Task: estimate the r2SCAN ΔSCF on r2SCAN+rVV10 geometries result for a C atom (bonded to H, 2 C and Pt) of intact adsorbed Pt(MeCp)Me3 on bare Si(100) slab with p(2×2) dimer buckling (surface concentration Γ = 0.85 nm⁻²) (remark: its lab check passed, but had no case like this; partly dissociated, with a bond stretched by over 18%; at best metastable, as a reacted form is lower; less sure, as electrons probably drifted into a level that the hole pulls down).
Answer: binding energy Eb of the carbon 1s level with respect to the vacuum level of the surface without adsorbates (calibrated to one measured line) 289.42 eV

Q: What does ωB97M-V//ωB97X-D3(BJ) give for gaseous AsO(OH) (name: hydroxooxoarsenic)?
A: The ground-state multiplicity is 1.